Computed values

Crystal & Symmetry & Theory & Result \\
\hline
Lu2Ti2O5Se2 & I4/mmm & r2SCAN shifted to the HSE06 gap & ordinary-ray index of refraction at a wavelength of 589 nm 2.70; refractive index along the c axis at 589 nm 3.07 \\
trigonal TlCeMgBr$_6$ & P$\bar{3}$1c & r2SCAN+U shifted to the HSE06 gap & ordinary-ray index of refraction at a wavelength of 589 nm 1.77; refractive index along the c axis at 589 nm 1.75 \\
PdSiSe & Pca21 & r2SCAN shifted to the HSE06 gap & refractive index at 589 nm for light polarized along a 4.90; index of refraction along b at a wavelength of 589 nm 5.63; refractive index along the c axis at 589 nm 4.97 \\
triclinic C$_{16}$H$_{40}$As$_2$N$_2$Se$_6$ & P$\bar{1}$ & r2SCAN+rVV10 shifted to the HSE06 gap & 589 nm refractive index along an indicatrix axis inclined at 34° to b 1.81; 589 nm refractive index along an indicatrix axis inclined at 11° to a 2.09; RI at 589 nm (30° from the c axis) 2.30 \\
CaCuGeO4·H2O & P2_1/c, no. 14 & r2SCAN shifted to the HSE06 gap & 589 nm refractive index along an indicatrix axis inclined at 28° to a 1.74; index of refraction along b at a wavelength of 589 nm 1.75; RI at 589 nm (41° from the c axis) 1.79 \\
tetragonal AcZn$_2$PN$_4$ & I$\bar{4}$2m & r2SCAN shifted to the HSE06 gap + spin-orbit coupling & ordinary-ray index of refraction at a wavelength of 589 nm 2.47; refractive index along the c axis at 589 nm 2.37 \\
orthorhombic CuCrZrS$_4$ & Imma & r2SCAN shifted to the HSE06 gap & refractive index at 589 nm for light polarized along a 4.04; index of refraction along b at a wavelength of 589 nm 3.40; refractive index along the c axis at 589 nm 3.83 \\
orthorhombic Fe$_2$ScOsO$_8$ & Cmmm & r2SCAN+U shifted to the HSE06 gap & refractive index at 589 nm for light polarized along a 3.41; index of refraction along b at a wavelength of 589 nm 3.63; refractive index along the c axis at 589 nm 3.41 \\
monoclinic Cs$_2$SrV$_3$F$_{12}$ & C2/m & r2SCAN+U shifted to the HSE06 gap & RI at 589 nm (52° from the c axis) 1.03; index of refraction along b at a wavelength of 589 nm 1.37; 589 nm refractive index along an indicatrix axis inclined at 16° to a 1.55 \\
trigonal Tl$_3$AcAs$_2$O$_6$ & P$\bar{3}$m1 & r2SCAN shifted to the HSE06 gap & ordinary-ray index of refraction at a wavelength of 589 nm 2.21; refractive index along the c axis at 589 nm 2.29 \\
NASICON NaSn$_2$(PO$_4$)$_3$ & R$\bar{3}$c & r2SCAN shifted to the HSE06 gap & ordinary-ray index of refraction at a wavelength of 589 nm 1.60; refractive index along the c axis at 589 nm 1.61 \\
M'-yttrium tantalate & P2/c & r2SCAN shifted to the HSE06 gap & RI at 589 nm (15° from the c axis) 2.02; index of refraction along b at a wavelength of 589 nm 2.05; 589 nm refractive index along an indicatrix axis inclined at 22° to a 2.14 \\
monoclinic LiCdInSe$_3$ & Cm & r2SCAN+rVV10 shifted to the HSE06 gap & 589 nm refractive index along an indicatrix axis inclined at 52° to a 2.64; index of refraction along b at a wavelength of 589 nm 2.67; RI at 589 nm (27° from the c axis) 2.68 \\
Ca3Cu2Zn2As4 & P-3m1 & r2SCAN shifted to the HSE06 gap & ordinary-ray index of refraction at a wavelength of 589 nm 4.05; refractive index along the c axis at 589 nm 3.74 \\
monoclinic Cs$_2$CoBr$_2$F$_2$ & C2/m & r2SCAN+U+rVV10 shifted to the HSE06 gap & 589 nm refractive index along an indicatrix axis inclined at 17° to a 1.68; RI at 589 nm (13° from the c axis) 1.73; index of refraction along b at a wavelength of 589 nm 1.75 \\
CsHP2O6 & P-1 & r2SCAN shifted to the HSE06 gap & 589 nm refractive index along an indicatrix axis inclined at 42° to b 1.51; 589 nm refractive index along an indicatrix axis inclined at 17° to a 1.52; 589 nm refractive index along an indicatrix axis inclined at 48° to b 1.57 \\